Computed values

B3LYP-D3(BJ) saddle energies with OrbMol vibrations in transition-state theory and a hole-coating simulation run on BCl3 at a process temperature of 100 °C finished: log₁₀ of the saturation dose for coating the hole, in Pa·s = 1.59, log₁₀(fraction of the slower surface coated) = -4.19
B3LYP-D3(BJ) saddle energies with OrbMol vibrations in transition-state theory and a hole-coating simulation run on B(tBu)(SMe)2, 280 °C finished: log₁₀ of the saturation dose for coating the hole, in Pa·s = 6.21
B3LYP-D3(BJ) saddle energies with OrbMol vibrations in transition-state theory and a hole-coating simulation run on GeH3(NMe2), 100 °C finished: log₁₀ of the saturation dose for coating the hole, in Pa·s = 3.09, log₁₀(fraction of the slower surface coated) = -9.18